We ran PET-OMat-S+D3(BJ) (machine-learned potential) on a (110)-oriented cubic rubidium potassium cobalt hydride Rb2KCoH6 surface (space group Fm-3m) (t_film = 8.8 Å) and found that its γ_surf is 0.51 J/m2.